With r²SCAN on HSE06 geometries, we obtain for the point defect $\mathrm{Cu_{Si}}$ in diamond cubic Si (No. 227) (charge 0, spin 1/2, about Cs symmetry, nucleus: Si with 4 Si at 2.35 to 2.36 Å, 3.86 Å from the atom with the most spin, mean of 2 alike) (remark: not the lowest state that a search found; not HSE06's ground state; may be spin-contaminated; sensitive to the k-mesh) a local spin population from Voronoi analysis of 0.029 electrons. Calculations on $\mathrm{O_{C}}$-$\mathrm{O_{C}}$ in 4H-SiC (4H polytype, charge +1, spin 1/2, on the hexagonal site of C and the hexagonal site of C, about C1 symmetry, nucleus: Si with 3 C at 1.87 to 1.88 Å, with the most spin) with r²SCAN on HSE06 geometries (remark: this charge is never the stable one) yield a local spin population from Voronoi analysis of 0.387 electrons.